Simulation summary

Al₃PAsSb in P3m1, #156; DFT-PBEsol; lowest zone-center optical phonon frequency (negative if imaginary) 51.53 cm⁻¹
URh₂Si₂ in P4/nmm, #129; DFT-PBEsol; compression modulus 191 GPa